Computed values

crystal & space group & functional & bulk modulus [GPa] \\
\hline
WRu4Al3 & Pmmm & DFT (PBEsol) & 243 \\